Calculated properties

At the PBEsol ΔSCF on r²SCAN+rVV10 geometries level, a C atom (in C5HF6O2; bonded to 3 F and C; one of 2 alike) of reacted hexafluoroacetylacetone (enol) (split into C5HF6O2 (on Ti) and H (on O)) on pristine (110) facet of rutile-type TiO$_2$ (0.87 nm⁻² coverage) (remark: its lab check passed, but had no case like this; other products may be lower) shows a C 1s core ionization energy (relative to the vacuum level of the surface with no adsorbate, calibrated using one experimental peak) of 297.63 eV.